We ran PBEsol on rhombohedral Ba2STe (#166) ((0001) in-plane biaxial strain of -0.75%) and found that its ΔE vs. the undeformed cell is 0.824 meV/atom and its mean in-plane normal stress in the tension-positive convention is -0.440 GPa.